First-principles data

Within PBEsol ΔSCF on r2SCAN+rVV10 geometries, a C atom (in C7H9O2Si; bonded to H and 2 C; one of 5 alike) of the adsorbed product of the step O-SiPh(OMe)2* + H2O → O-SiPh(OH)(OMe)* + MeOH (earlier: SiPh(OMe)3 binds at O-H and loses OMe as MeOH) on (101)-oriented α-cristobalite SiO2 with a single-silanol surface concentration of 4.9 × 10¹⁴ cm⁻² (coverage 0.61 per nm²) (remark: not checked against measurements; the product may have lower forms) is found to have a core-level C 1s binding-energy shift (relative to C bonded to H and 2 C in gaseous SiPh(OMe)3, 1.39 and 1.40 Å from its heavy neighbours) of 0.13 eV.